Computed values

When R3m-structured InGaZnO₄ with 7.7×10²⁰ Pb atoms per cubic centimeter in place of 6.25% of its In atoms (crystal with Ga and Zn in separate layers, periodic array of neutral dopants, at the undoped r2SCAN lattice, no spin-orbit coupling) is calculated with LAK on r2SCAN geometries (remark: not checked against measurements; its carriers are neither clearly free nor bound), the magnetic moment per dopant is 0.99 μB, the magnetic moment on Pb is 0.32 μB and the magnetic moment on Pb's neighbors is 0.60 μB.
When SiGe (F-43m) with V replacing 3.12% of the Ge atoms (7.3×10²⁰ cm⁻³) (ordered alloy, periodic array of neutral dopants, at the undoped r2SCAN lattice, no spin-orbit coupling) is calculated with HSE06 on r2SCAN geometries (remark: not checked against measurements; unreliable, as the coarse k-mesh may polarize the carriers falsely), the magnetic moment per dopant is 3 μB, the magnetic moment on V is 2.22 μB and the magnetic moment on V's neighbors is -0.08 μB.
When 4H-SiC (P63mc) with Be on 6.25% of the C sites (3.0×10²¹ cm⁻³) (periodic array of neutral dopants, site beside 4 Si (quasi-cubic), at the undoped r2SCAN lattice, site symmetry 3m, no spin-orbit coupling) is calculated with HSE06 on r2SCAN geometries (remark: not checked against measurements; another form is close in energy, and other methods may prefer it), the magnetic moment per dopant is 0.22 μB, the magnetic moment on Be is 0.05 μB and the magnetic moment on Be's neighbors is 0.04 μB.
When cubic BN (F-43m) containing 2.7×10²¹ cm⁻³ substitutional Cd on B sites (3.12% site fraction) (periodic array of neutral dopants, at the undoped r2SCAN lattice, no spin-orbit coupling) is calculated with TASK on r2SCAN geometries (remark: not checked against measurements), the magnetic moment per dopant is 1 μB, the magnetic moment on Cd is 0.14 μB and the magnetic moment on Cd's neighbors is 0.47 μB.
When Ce-doped InGaZnO₄ (R3m, 11.1% of In sites substituted, 1.4×10²¹ cm⁻³) (crystal with Ga and Zn in separate layers, periodic array of neutral dopants, at the undoped r2SCAN lattice, no spin-orbit coupling) is calculated with LAK on r2SCAN geometries (remark: not checked against measurements; dopant states pin the Fermi level, so the carrier count is an estimate), the magnetic moment per dopant is 0.82 μB, the magnetic moment on Ce is 0.84 μB and the magnetic moment on Ce's neighbors is -0.05 μB.
When InGaZnO4 (R3m) with Ce on 11.1% of the Zn sites (1.4×10²¹ cm⁻³) (crystal with Ga and Zn in separate layers, periodic array of neutral dopants, at the undoped r2SCAN lattice, no spin-orbit coupling) is calculated with HSE06 on r2SCAN geometries (remark: not checked against measurements; unreliable, as the coarse k-mesh may polarize the carriers falsely), the magnetic moment per dopant is 1 μB, the magnetic moment on Ce is 0.93 μB and the magnetic moment on Ce's neighbors is -0.02 μB.
When I-doped 2H-MoSe₂ (P63/mmc, 6.25% of Se sites substituted, 2.0×10²¹ cm⁻³) (bulk layered crystal, periodic array of neutral dopants, at the undoped r2SCAN+rVV10 lattice, no spin-orbit coupling) is calculated with LAK on r2SCAN+rVV10 geometries (remark: not checked against measurements; its carriers are neither clearly free nor bound), the magnetic moment per dopant is 0.88 μB, the magnetic moment on I is 0.04 μB and the magnetic moment on I's neighbors is 1.00 μB.
When 3C-SiC:Mg (F-43m, 1.56% of Si sites, [Mg] = 7.6×10²⁰ cm⁻³) (periodic array of neutral dopants, at the undoped r2SCAN lattice, no spin-orbit coupling) is calculated with TASK on r2SCAN geometries (remark: not checked against measurements), the magnetic moment per dopant is 2 μB, the magnetic moment on Mg is 0.05 μB and the magnetic moment on Mg's neighbors is 0.72 μB.